formula	space group	case	functional	remark	substitution energy [eV]
rhombohedral Ca2Ir3O8 (calcium iridium oxide)	#166	calcium-site sodium (NaCa), 1 in 4	r2SCAN	-	3.60
cubic Ta-Co-Ni-Al compound TaCoNiAl	#216	tantalum-site niobium (NbTa), 1 in 8	HSE06	doubtful: it includes the strain energy of another functional's geometry	-6.66
wurtzite-stannite Cu2ZnGeS4	Pmn21	V substituting for Zn, 1 in 4	r2SCAN	-	0.28
cubic V-Mn-Ru-Zn compound VMnRuZn	#216	zinc-site aluminum (Al(Zn)), 1 in 8	BEEF-vdW	doubtful: it includes the strain energy of another functional's geometry	-1.18